Computed values

r2SCAN predicts that In2B2As3P (space group Fmm2) has an enthalpy of formation of 0.06 eV atom⁻¹. PBEsol predicts that Nb5Ge (space group P-62m) has an enthalpy of formation of 0.06 eV atom⁻¹.